First-principles data

4H-silicon carbide (P63mc, no. 186), copper interstitial, 4H polytype, +1 charge state, defect concentration 1×10²⁰ cm⁻³, free-carrier scattering neglected, directionally averaged / r²SCAN + T-matrix and Boltzmann transport (remark: this method missed its lab check on dopants that give free carriers; the defect's scattering is probably a little low) / LTC at 300 K with the defect modelled as massless and altering only the interatomic force constants 291 W/(m·K)